Relaxed structures from a DFT study of the aqueous equilibrium [WO(OH)3(H2O)2] + H4SiO4 ⇌ [WO(H3SiO4)(OH)2(H2O)2] + H2O; ligand, in any protonation state: silicate

They can include metastable forms and fragments. Learned potentials proposed many of the starting structures.

A dissolved species (9 H, 9 O, 1 Si and 1 W atoms, doublet), relaxed in B3LYP-D4 in a continuum of water:
20
pbc="F F F"
W 1.177 0.509 -1.075
O 0.421 1.125 0.69
Si -0.841 0.847 1.632
O -1.037 2.115 2.646
O -2.129 0.692 0.588
O -0.731 -0.496 2.57
O 1.678 -0.819 -2.447
O 2.821 0.04 -0.129
O 0.363 -1.583 0.001
O -0.873 0.33 -1.695
O 1.53 2.017 -1.83
H -2.966 0.308 0.891
H -0.51 -1.303 2.074
H -1.664 2.04 3.381
H 1.125 -2.106 0.299
H 0.993 -1.063 -3.089
H -0.119 -2.166 -0.609
H 3.447 -0.496 -0.645
H -1.547 0.4 -0.959
H -1.138 -0.388 -2.294

A dissolved species (7 H, 8 O, 1 Si and 1 W atoms, doublet), relaxed in B3LYP-D4 in a continuum of water:
17
pbc="F F F"
W 1.702 0.203 0.49
O 0.216 -0.053 -0.794
Si -1.286 -0.563 -1.037
O -1.23 -1.887 -1.992
O -2.258 0.513 -1.795
O -1.86 -0.893 0.483
O 2.507 1.398 -0.825
O 0.227 -0.297 1.951
O 2.175 1.531 1.84
O 2.756 -1.157 0.56
H -2.05 -2.236 -2.373
H -2.507 1.329 -1.334
H -2.79 -1.112 0.645
H 2.196 1.263 -1.735
H -0.685 -0.54 1.624
H 0.151 0.241 2.758
H 2.737 2.261 1.531

A dissolved species (9 H, 9 O, 1 Si and 1 W atoms, doublet), relaxed in B3LYP-D4 in a continuum of water:
20
pbc="F F F"
W 1.258 0.417 -1.129
O 0.543 1.021 0.665
Si -0.755 0.82 1.569
O -0.804 1.969 2.728
O -2.063 0.916 0.552
O -0.676 -0.703 2.203
O 1.757 -0.907 -2.502
O 2.982 0.106 -0.266
O 0.636 -1.655 -0.075
O -0.825 0.223 -1.731
O 1.483 1.929 -1.927
H -2.95 0.659 0.849
H -1.437 -1.093 2.66
H -1.518 1.966 3.382
H 0.166 -2.295 -0.632
H 1.049 -1.201 -3.097
H 0.138 -1.602 0.769
H 3.617 -0.404 -0.795
H -1.495 0.418 -1.024
H -1.105 -0.583 -2.197

A dissolved species (7 H, 8 O, 1 Si and 1 W atoms, doublet), relaxed in B3LYP-D4 in a continuum of water:
17
pbc="F F F"
W -0.416 -0.555 1.608
O 0.773 -0.551 0.022
Si 1.255 0.171 -1.326
O 2.867 0.413 -1.233
O 0.994 -0.686 -2.696
O 0.396 1.589 -1.363
O -2.287 -0.98 1.99
O -1.142 1.251 0.727
O -0.116 -2.483 1.649
O 0.383 0.037 3.011
H 0.081 -0.863 -2.971
H 0.354 2.143 -2.157
H 3.357 0.669 -2.029
H -2.926 -0.249 2.012
H -0.784 -2.987 2.143
H -2.08 1.505 0.729
H -0.71 1.573 -0.115

A dissolved species with 12 outer waters (33 H, 21 O, 1 Si and 1 W atoms, doublet), relaxed in B3LYP-D4 in a continuum of water:
56
pbc="F F F"
W 1.696 1.474 -1.102
O 0.882 1.94 0.681
Si -0.535 1.765 1.412
O -0.609 2.757 2.709
O -1.71 2.092 0.306
O -0.761 0.188 1.859
O 2.193 0.342 -2.659
O 3.187 0.622 -0.125
O 0.541 -0.464 -0.539
O -0.25 1.776 -1.984
O 2.328 3.016 -1.549
H -2.657 1.973 0.573
H -0.114 -0.187 2.527
H -1.506 2.874 3.132
H 0.314 -1.201 -1.14
H 1.541 0.293 -3.376
H 0.01 -0.549 0.278
H 3.838 0.188 -0.701
H -0.967 1.894 -1.311
H -0.52 1.023 -2.604
O 4.465 -2.841 -0.419
H 4.559 -3.787 -0.23
H 3.923 -2.486 0.322
O -3.294 -0.875 2.004
H -2.353 -0.584 1.942
H -3.403 -1.534 1.301
O 0.812 -3.472 0.46
H 0.575 -3.242 -0.464
H -0.019 -3.39 0.952
O 0.314 -2.593 -2.243
H -0.126 -3.339 -2.677
H 1.282 -2.627 -2.491
O -4.131 1.635 1.431
H -4.006 0.666 1.609
H -5.004 1.735 1.022
O 2.693 -1.655 1.409
H 1.972 -2.205 1.019
H 2.735 -0.83 0.868
O -3.173 -0.435 -4.737
H -3.84 -0.781 -4.123
H -3.209 -1.036 -5.499
O -3.117 2.998 3.616
H -3.615 2.528 2.905
H -3.298 2.497 4.426
O 1.123 -0.733 3.471
H 0.88 -1.483 4.035
H 1.755 -1.101 2.802
O -0.67 -0.215 -3.618
H -1.566 -0.343 -4.012
H -0.422 -1.068 -3.206
O 2.927 -2.28 -2.689
H 3.46 -2.506 -1.892
H 2.782 -1.301 -2.64
O 1.014 5.02 2.756
H 0.418 4.237 2.769
H 0.656 5.611 3.434

A dissolved species with 12 outer waters (33 H, 21 O, 1 Si and 1 W atoms, doublet), relaxed in B3LYP-D4 in a continuum of water:
56
pbc="F F F"
W 1.531 0.522 0.037
O 0.356 0.638 1.659
Si -1.133 0.23 2.124
O -1.6 1.042 3.457
O -2.107 0.523 0.826
O -1.224 -1.386 2.42
O 2.422 -0.307 -1.521
O 2.962 -0.227 1.166
O 0.662 -1.67 0.192
O -0.309 0.713 -1.071
O 2.008 2.179 -0.107
H -3.001 0.083 0.732
H -0.637 -1.776 3.138
H -1.529 2.034 3.384
H 0.434 -2.197 -0.613
H 2.11 0.001 -2.409
H -0.01 -1.862 0.873
H 3.7 -0.635 0.684
H -1.113 0.619 -0.477
H -0.465 0.136 -1.883
O -4.437 -0.738 0.609
H -4.143 -1.63 0.926
H -4.7 -0.866 -0.315
O 2.642 -0.922 3.752
H 3.472 -1.329 4.039
H 2.783 -0.685 2.796
O -0.781 3.392 -1.77
H -1.682 3.49 -2.114
H -0.685 2.437 -1.56
O -3.327 -2.982 1.697
H -2.524 -2.473 1.964
H -3.012 -3.634 1.053
O 3.003 -2.855 -2.096
H 2.88 -1.895 -1.855
H 3.49 -2.847 -2.934
O 0.328 -3.066 -2.113
H -0.031 -3.966 -2.125
H 1.313 -3.144 -2.232
O 1.594 0.559 -4.003
H 1.442 1.529 -3.903
H 0.711 0.146 -3.915
O 0.404 -2.348 4.252
H 0.589 -3.289 4.111
H 1.262 -1.879 4.068
O 1.266 3.29 -3.644
H 1.019 3.759 -4.455
H 0.505 3.419 -3.03
O 0.112 4.118 0.8
H 0.854 3.489 0.698
H -0.367 4.008 -0.049
O -1.322 3.688 3.085
H -0.825 3.834 2.237
H -2.172 4.136 2.96
O -0.697 -0.806 -3.172
H -0.411 -1.71 -2.885
H -1.609 -0.889 -3.491

A dissolved species with 12 outer waters (31 H, 20 O, 1 Si and 1 W atoms, doublet), relaxed in B3LYP-D4 in a continuum of water:
53
pbc="F F F"
W 1.142 -0.393 2.307
O -0.068 -1.126 0.922
Si -1.398 -0.839 0.071
O -1.933 -2.2 -0.648
O -1.154 0.273 -1.119
O -2.495 -0.263 1.166
O 2.53 -0.453 0.927
O -0.662 0.454 3.037
O 1.9 1.324 2.868
O 1.548 -1.612 3.452
H -2.17 -2.177 -1.621
H -0.69 1.128 -0.853
H -3.333 0.151 0.808
H 2.341 -1.055 0.163
H -1.482 0.326 2.496
H -0.625 1.398 3.389
H 2.76 1.637 2.501
O 2.773 1.828 -0.465
H 2.709 0.954 0.01
H 3.135 1.623 -1.341
O 4.227 2.444 1.798
H 4.25 3.383 2.034
H 3.85 2.415 0.89
O -3.511 0.562 -2.55
H -3.586 1.299 -3.175
H -2.616 0.641 -2.148
O -4.666 0.748 -0.009
H -4.844 1.672 0.225
H -4.391 0.771 -0.956
O -0.045 2.833 3.915
H 0.825 2.517 3.556
H -0.314 3.565 3.339
O 2.301 -1.897 -1.416
H 3.117 -1.482 -1.771
H 1.585 -1.6 -2.019
O 0.221 -0.996 -3.153
H -0.209 -0.39 -2.508
H 0.581 -0.424 -3.847
O -2.448 -2 -3.255
H -2.943 -1.154 -3.227
H -1.532 -1.73 -3.48
O 4.676 -0.649 -2.221
H 4.883 0.017 -1.546
H 4.605 -0.142 -3.045
O -0.232 -4.425 -0.467
H -0.847 -3.661 -0.505
H -0.774 -5.156 -0.135
O 0.11 2.43 -0.331
H 1.084 2.279 -0.437
H -0.087 3.228 -0.845
O -3.04 -2.196 3.192
H -2.91 -1.516 2.5
H -2.146 -2.363 3.527

A dissolved species with 12 outer waters (31 H, 20 O, 1 Si and 1 W atoms, doublet), relaxed in B3LYP-D4 in a continuum of water:
53
pbc="F F F"
W 2.238 -0.384 -0.409
O 0.866 -1.052 -1.643
Si -0.702 -0.873 -1.998
O -1.29 -2.265 -2.59
O -0.897 0.3 -3.13
O -1.41 -0.435 -0.566
O 2.949 0.68 -1.891
O 0.761 -0.986 1.011
O 2.29 1.272 0.652
O 3.491 -1.512 -0.039
H -2.275 -2.324 -2.726
H -0.755 1.246 -2.843
H -2.392 -0.564 -0.443
H 2.567 0.492 -2.783
H -0.173 -0.866 0.716
H 0.859 -0.781 1.998
H 2.721 2.037 0.203
O -0.358 2.795 -2.298
H -0.396 2.686 -1.316
H -1.035 3.456 -2.508
O -4.023 -0.9 -0.34
H -4.601 -0.132 -0.215
H -4.215 -1.516 0.415
O -3.973 -2.298 -2.726
H -4.136 -1.769 -1.909
H -4.33 -1.764 -3.452
O 3.456 3.176 -1.056
H 3.31 2.34 -1.568
H 2.763 3.782 -1.362
O 1.269 -3.887 1.627
H 2.041 -3.509 2.101
H 0.875 -3.099 1.217
O -0.726 3.13 2.915
H -1.4 2.648 3.419
H -0.773 2.759 2.002
O -4.409 -2.706 1.647
H -4.134 -2.397 2.525
H -5.331 -2.983 1.764
O 3.368 -2.341 2.794
H 3.565 -2.007 1.898
H 2.709 -1.704 3.144
O 1.818 2.006 3.273
H 2.033 1.8 2.332
H 0.939 2.45 3.227
O -0.439 2.112 0.365
H -0.883 1.26 0.167
H 0.499 1.862 0.519
O 1.728 0.315 -4.375
H 1.842 1.095 -4.939
H 0.788 0.337 -4.102
O 1.268 -0.583 3.521
H 0.595 -0.795 4.185
H 1.447 0.398 3.589
